Simulation summary

Crystal	Space group	Theory	VRH shear modulus G [GPa]	E_VRH [GPa]	ν (Hill average)	vL (polycrystal) [km s⁻¹]	Polycrystalline transverse sound velocity [km s⁻¹]	θD^el [K]
MoWVSi6	Fmm2	PET-MAD-S 1.6 (machine-learned potential)	171.0	395.4	0.156	7.697	4.912	683.6